{"compound": "amorphous InZnO_x (In/Zn = 2/1)", "system": "O atom (neighbours Zn at 2.03 Å (which has 4 O), Zn at 2.08 Å (4 O), In at 2.09 Å (5 O), In at 2.17 Å (5 O); 3.36 Å from the defect) at an O vacancy (charge +2; the missing O was bonded to 3 In; nearest metals In at 2.0 Å, In at 2.3 Å, Zn at 3.3 Å, In at 3.3 Å and In at 3.6 Å), 1 eV broadening, energy scale calibrated to ZnO's measured peak", "method": "LAK with a full core hole on r2SCAN geometries", "remark": "such values missed their lab check; a learned potential made the glass; the structure isn't a minimum in HSE06; includes a lasting rearrangement of the glass", "X-ray absorption onset E_onset at the O K edge (0.25 Mb criterion) [eV]": 531.25, "spectral centroid E_c of the oxygen K-edge absorption in the range 528 to 548 eV [eV]": 538.41, "photon energy of the 1st of 5 absorption maxima at the oxygen K edge [eV]": 533.1, "O K-edge photoabsorption peak location (no. 2 of 5) [eV]": 536.3, "O K-edge XANES peak position (peak 3 of 5) [eV]": 538.4, "energy of the 4th of 5 peaks in the oxygen K-edge X-ray absorption spectrum [eV]": 542.9}